Be21Fe4B3 in R-3m by r²SCAN -> E_f -0.04 eV/atom
CrMgC2O6 in P-1 by r2SCAN+U+rVV10 -> calculated direct band gap 1.50 eV